bare (110)-oriented tungsten surface, surface W atom (bonded to 10 W, and to Si of the adsorbate; level with the adsorbate-free surface's top heavy atom; W-W 2.70 to 3.19 Å, W-adsorbate Si 2.75 Å) beside reacted SiI4 (split into Si (on W) and 4 × I (on W)), θ = 0.88 nm⁻²; RPBE ΔSCF on r²SCAN+rVV10 geometries (remark: its lab check passed, but had no case like this; other products may be lower); BE(W 4f7/2) relative to the Fermi edge with single-line experimental calibration: 31.25 eV; W 4f7/2 BE shift from the substrate signal: -0.14 eV